crystal; symmetry; system; theory; cell volume per atom [Å³ per atom]
AlInCu2Se4; I-4; -0.75% equibiaxial strain in (001); r2SCAN; 22.9